| Formula | Space group | Method | Calculated smallest direct gap [eV] |
|---|---|---|---|
| Na2ThP2 | P-3m1, no. 164 | HSEsol | 2.194 |